Calculated properties

We ran r2SCAN ΔSCF on HSE06 geometries on an O atom (bonded to 2 Si at 1.62 to 1.64 Å with an angle of 131°; 0.2 Å from the defect's centre; 3.2 Å into the amorphous Si4O5N2 from the interface) at an N vacancy (charge -1; 3.0 Å into the amorphous Si4O5N2 from the interface) in a stack of Si4O5N2/Si(001) (remark: atoms' shifts narrowly missed their lab check; one small model of the interface; atoms move off their sites) and found that its O 1s BE shift (reference: mean peak position inside the amorphous Si4O5N2, defect absent) is -0.88 eV.